Calculated properties

Formula; Symmetry; Theory; Formation energy from the elements [eV/atom]
Hf3FeRh2; P4/mmm; PBEsol; -0.67